Within r2SCAN meta-GGA, BaSrPb4 (P2/m) (1/1 superlattice) is found to have an average distance between Ba and its 6 nearest neighbours of 3.502 angstrom and an average distance between Sr and its 6 nearest neighbours of 3.421 angstrom.